DFT results

* 4H-SiC, zinc-on-silicon substitution (Zn_{Si}), polytype 4H, site Si(h), charge state 0, 2 unpaired e⁻, avg. over directions: HSE06 (partly with r2SCAN force constants) + T-matrix and Boltzmann transport (remark: the same calculation in r2SCAN missed its lab check; leaves out scattering by the defect's spin or reorientation; rough, as its electronic state depends on the k-points) lattice thermal conductivity κ_L (300 K, 1e17 defects/cm³) 467 W/mK, lattice thermal conductivity (LTC) with 1 × 10^18 defects/cm^3 at room temperature 436 W/mK, phonon thermal conductivity at room temperature and a defect density of 1 × 10¹⁹ cm⁻³ 331 W/mK, phonon thermal conductivity at room temperature and a defect density of 1 × 10²⁰ cm⁻³ 169 W/mK
* first intermediate in the aqueous cleavage of the Si-N bond of SiCl(OH)2-NHSiH3 (a cluster model of nitride with leftover Cl) by H3PO4, 3 further explicit waters, etchant at 1 mol/L, associative path; at this point: adduct: B3LYP-D4/C-PCM internuclear distance of the scissile Si–N bond to the leaving group 1.704 Å
* amorphous SiO2 with 4.1 OH/nm², MoCl5 adsorbed on a full inhibitor layer of dichlorodimethylsilane (bound by SiMe2Cl2 + H* → SiC2H6Cl* + HCl; 2.8 per nm²), A = 1.45 nm² per cell: transition-state theory on r2SCAN+rVV10 (remark: not checked against measurements; one patch of a glass that a learned potential made; the slab has a lower form; with estimated vibrations) base-10 logarithm of the rate constant for desorption of the intact molecule in s⁻¹ at 250 °C 12.9
* single Ru adatom on the Cu_0.75Pt_0.25 top layer of Cu(111): transition-state theory on PBEsol with r2SCAN+rVV10's prefactor (remark: not checked against measurements; the added element's arrangement is assumed) surface-diffusion hop rate per path, lowest-barrier direction, 25 °C 2.8e+09 s⁻¹, surface-diffusion hop rate per path, lowest-barrier direction, 100 °C 1.1e+10 s⁻¹, surface-diffusion hop rate per path, lowest-barrier direction, 250 °C 4.8e+10 s⁻¹
* bare Ru(0001), reaction MoO2Cl2 → MoO2Cl* + Cl* at a full inhibitor layer of trimethoxy(propyl)silane (bound by Si(nPr)(OMe)3 → SiC6H15O3* + ½ H2; 1.9 per nm²), 1.57 nm² cell, gas at 10 Pa: transition-state theory on r2SCAN+rVV10 (remark: not checked against measurements; from a constrained structure, not a true saddle; the adsorbed precursor is ionized, so this holds only at about one per cell; the inhibitors move aside, over an unknown barrier; the rate leaves out the wait in a deeper state, so may be far too fast; the top may be a constrained point on the way into the layer; with estimated vibrations) log10 of the prefactor of the reaction from the adsorbed state in s⁻¹ at 400 °C 12.2, log10 of the rate constant from the adsorbed state in s⁻¹ at 400 °C 8.7
* the gas-phase dissociative electron attachment e⁻ + NiHCl → NiH + Cl⁻: CCSD(T)//ωB97X-D3(BJ) (remark: not checked against measurements) thermochemical threshold at 0 K -0.15 eV
* gaseous CuCl(NH2), name: amidochlorocopper: ωB97M-V//ωB97X-D3(BJ) (remark: not checked against measurements; spin-contaminated; lacks the spin-orbit correction) first vertical ionization energy 9.85 eV
* ZnSe (F-43m, no. 216), (110) APB with an in-plane rigid-body translation, rigidly shifted along the boundary plane from the ideal structure, periodicity 30 Å: TASK on r2SCAN geometries (remark: not checked against measurements; a shift away from the gap comes only from the repetition) theoretical BGN 0.064 eV, valence-band offset relative to the perfect crystal (positive when the edge is higher) 0.106 eV, CBM shift relative to the perfect crystal 0.042 eV
* C/O co-substituted wurtzite-type AlN with anion fractions x_C = 4.17% and x_O = 4.17%, σ = 0, Al48C2N44O2 supercell: r2SCAN+rVV10 mean BEC of C perpendicular to c -2.54 e, average Born effective charge of C along the c axis -2.72 e
* tetragonal P42/nmc Hf0.25Zr0.75O2 with Ce substituting 6.25% of the cations, fully relaxed Zr23Hf7Ce2O64 supercell, one special quasi-random structure: r2SCAN+rVV10 (remark: not checked against measurements) B_H 194 GPa, G_H 74 GPa
* F-43m 3C-SiC with Bi impurities filling 6.25% of the C sites (N_Bi = 3.0×10²¹ cm⁻³), neutral dopants arranged periodically, fixed undoped r2SCAN cell, without spin-orbit interaction: r2SCAN (remark: the same calculation in HSE06 missed its lab check; the mass is rough, as the band is strongly mixed) electron optical mass 0.393 m_e, unscreened Drude plasma energy 3.26 eV
* atomic O adsorbed on Si0.5Ge0.5(100)-(2×1), with one H on each dimer atom, 0.82 adsorbates per nm²: HSE06-D3//r2SCAN+rVV10 (remark: not checked against measurements; one random arrangement of the alloy; a bond of the surface opens) adsorption energy, negative when adsorption is favourable -6.18 eV, adsorption energy referenced to half a gas-phase O2 molecule -3.47 eV
* molybdenum (110) (clean starting surface, added hydrogen coverage 4.8 nm⁻²), recoil ejection of H from the surface, H recoil perpendicular to and away from the surface, outermost site, 3 H–Mo surface bonds, cell area 0.84 nm², 0 K: r2SCAN molecular dynamics (remark: this method missed its lab check on differences between elements' cohesive energies) threshold recoil energy E_th 3.16 eV, ratio of the threshold recoil energy T_th to the fixed-atom removal energy E_rem 1.00
* amorphous Si3N4 with 4.3 NH2 and 4.3 NH per nm², reaction Mo(CO)6 → Mo(CO)5* + CO at a full inhibitor layer of benzotriazole (bound by benzotriazole + NH2* → C6H4N3* + NH3; 3.4 per nm²), less one molecule per cell,, 1.16 nm² cell, gas at 10 Pa: transition-state theory on optB88-vdW//r2SCAN+rVV10 (remark: not checked against measurements; its edge-sharing tetrahedra may be unusually reactive; one patch of a glass that a learned potential made; the slab has a lower form; with estimated vibrations) log10 of the rate constant from the adsorbed state in s⁻¹ at 250 °C -2.7
* gas-phase silylation reaction NbF5 + Si2Cl6 → Nb(SiCl3)F4 + SiCl3F: PBE0-D3(BJ)//ωB97X-D3(BJ) (remark: not checked against measurements) 298 K activation enthalpy for the singlet channel measured from the separated-reactant asymptote 123.5 kJ mol⁻¹
* RhSi (Pnma), (201) surface, outer planes as cut: Si/Si/Rh/RhSi at depths of 0.0/0.4/0.7/1.0 Å, axes: 5.6 × 3.1 × 6.4 Å: RPBE//rev-vdW-DF2 (remark: not checked against measurements) specific surface energy (at mid-range chemical potentials) 2.08 J m-2